First-principles data

Ga$_2$Nb$_2$Hf [No. 127], (100) facet, 17.5 Å film / vdW-DF-C09 (remark: doubtful: it includes the strain energy of another functional's geometry) / γ$_{surf}$: 2.88 J m-2
Ag3Cu2Al2 [R3m], (11-20) surface, 5.6 Å film / DFT (LDA) (remark: doubtful: it includes the strain energy of another functional's geometry) / γ$_{surf}$: 1.28 J m-2
NiCo$_3$ [No. 59], (100) facet, 7.9 Å film / DFT (PBEsol) / γ$_{surf}$: 2.56 J m-2
SnSSe [No. 216], (110) facet, 9.4 Å film / hybrid DFT (HSE06) / γ$_{surf}$: 0.39 J m-2
Al$_3$PtRu$_2$ [No. 123], (101) facet, 5.7 Å film / PET-OMat-S (machine-learned potential) / γ$_{surf}$: 2.30 J m-2
AgZr$_2$Sc$_6$ [No. 189], (10$\bar{1}$0) facet, 21.8 Å film / DFT (r2SCAN) / γ$_{surf}$: 1.56 J m-2
V5Ge [Cmmm], (010) surface, 18.4 Å film / DFT (PBEsol) / γ$_{surf}$: 3.26 J m-2
SrTe$_3$ [No. 113], (100) facet, 3.9 Å film / HISS (remark: doubtful: it includes the strain energy of another functional's geometry) / γ$_{surf}$: 0.28 J m-2
Al$_2$Ga$_3$Y [No. 164], (10$\bar{1}$0) facet, 3.9 Å film / MACE-MPA-0 (machine-learned potential) / γ$_{surf}$: 0.97 J m-2
MnP-type RhSb, (001) facet, 12.6 Å film / PET-OMAD-S (machine-learned potential) / γ$_{surf}$: 1.10 J m-2
CuLaCa$_2$ [No. 99], (110) facet, 10.2 Å film / HISS+SOC (remark: doubtful: it includes the strain energy of another functional's geometry) / γ$_{surf}$: 0.55 J m-2
Pd$_6$Ca$_2$Si [No. 166], (0001) facet, 10.1 Å film / PET-OMat-S (machine-learned potential) (remark: doubtful) / γ$_{surf}$: 1.02 J m-2